DFT results

formula	system	functional	remark	result
rutile (TiO2)	Cr_Ti defect	HSE06	this method missed its lab check	upper limit of the stable charge-state range 2 e; lowest stable charge state -2 e
silicon (100) surface (2×1) whose dimers each carry one hydrogen atom and one OH group, with all the groups on the same side of the row	intact adsorbed TaCl5, coverage 0.85 × 10¹⁴ cm⁻²	r²SCAN on r²SCAN+rVV10 geometries	-	ΔVL on adsorption with respect to the adsorbate-free substrate 0.71 eV